First-principles data

According to HSE06, Dion–Jacobson rubidium calcium niobate has a theoretical band gap of 3.02 eV.